Calculated properties

thermal ALD growth of Rh on the (111) face of rhodium by successive exposures to (η5-cyclopentadienyl)bis(η2-ethene)rhodium, CH₃CH₂I and H₂, doses: 10 Pa for 2 s then 100 Pa for 10 s then 100 Pa for 10 s, with 5 s purges by a mean-field microkinetic model on optB88-vdW//rev-vdW-DF2 (worse than guessing on published processes) (remark: this model missed its lab check; the model has no sink for the precursor's carbon, so any that stays limits growth; self-limited growth, with solid C favoured) -> net Rh loading per cycle at T = 200 °C 0.17 atoms/nm², net Rh loading per cycle at T = 300 °C 2.1 atoms/nm²
RhSi growth on the Si-terminated (011) surface of MnP-type RhSi (lattice parameters b < a < c) by thermal ALD with RhF₆ first and SiH₄ second, doses: 10 Pa for 2 s then 100 Pa for 10 s, with 5 s purges by a mean-field microkinetic model on r²SCAN+rVV10//rev-vdW-DF2 (worse than guessing on published processes) (remark: this model missed its lab check; some by-products' volatility is assumed; saturation is unsure, as dense layers rebuild the surface; self-limited growth; the amount may depend on the film's assumed reach; the outcome rests on a by-product's vapour pressure, which is very unsure) -> net Rh loading per cycle at T = 200 °C 8.8 atoms/nm², net Si loading per cycle at T = 200 °C 12 atoms/nm²